Calculated properties

| Formula | Symmetry | Case | Functional | Result |
|---|---|---|---|---|
| tetragonal Li2 Mn2 O1 Te2 | No. 139 | element: Mn | r2SCAN+U+V (U and V by linear response) | fundamental gap from Hubbard-corrected r2SCAN (r2SCAN+U+V) 2.26 eV |
| tetragonal K3 Mo2 O12 W2 | No. 123 | - | DFT (r2SCAN) | density 6.14 g cm⁻³; E_compound − E_competing phases 24 meV atom⁻¹; cohesion energy 5.64 eV atom⁻¹; electronic DOS g(EF) 0.19 per eV per atom |
| tetragonal Ca1 N4 O1 Y4 | No. 139 | - | DFT (r2SCAN) | total magnetic moment per atom 0.0 μB per atom |
| orthorhombic F4 Li1 Ru1 | No. 65 | - | r2SCAN+rVV10 | total magnetic moment per atom 0.0 μB per atom |